Simulation summary

Compound  Symmetry  Method  Bulk modulus B [GPa]
Fe$_{2}$Pt$_{3}$Pd$_{7}$  C2/m  GGA-PBEsol  222